{"compound": "TlF", "space_group": "P6₃/mmc, #194", "method": "PET-MAD-S 1.6 (machine-learned potential)", "remark": "doubtful: it includes the strain energy of another functional's geometry", "energy difference ΔE with respect to the Pbcm phase [meV/atom]": 84.43}